Computed values

Q: What does HSE06@PBE give for neutral Ge<sub>i</sub> in ordered Ge<sub>0.5</sub>Si<sub>2.5</sub>N<sub>4</sub> in No. 6 (28-atom cell)?
A: The calculated largest gap near E<sub>F</sub> is 3.306 eV and the calculated ε(lowest unoccupied) − ε(highest occupied) is 0.490 eV.

Task: estimate the PBE result for neutral Vac<sub>Al</sub> (site 2 of 2) in ordered Sc<sub>0.25</sub>In<sub>0.25</sub>Al<sub>0.5</sub>N in No. 156 (32-atom cell) (remark: doubtful).
Answer: calculated largest gap near E<sub>F</sub> 0.520 eV

Task: estimate the PBEsol result for neutral Vac<sub>S</sub> in a sheet of MoSSe (36-atom cell).
Answer: calculated largest gap near E<sub>F</sub> 0.934 eV and calculated ε(lowest unoccupied) − ε(highest occupied) 0.934 eV

Q: What does LDA give for a mercury substitutional on scandium in ScAl₂N₃ in P6₃mc (1 out of 6)?
A: The calculated largest gap near E<sub>F</sub> is 2.579 eV and the calculated ε(lowest unoccupied) − ε(highest occupied) is 0.000 eV.